Calculated properties

PBEsol predicts that CuCrTe₂ (P3̄m1, No. 164) has a formation enthalpy of -0.03 eV atom⁻¹.
PBE gives ZrSnS₄ (C2/m, No. 12) (remark: doubtful: it includes the strain energy of another functional's geometry) a formation enthalpy of -0.91 eV atom⁻¹.
WC predicts that Ge₂Mo₃C₃Sn₂ (P3m1, No. 156) (remark: doubtful: it includes the strain energy of another functional's geometry) has a formation enthalpy of 0.48 eV atom⁻¹.
WC gives AuTe₂I (Pmma, No. 51) a formation enthalpy of -0.13 eV atom⁻¹.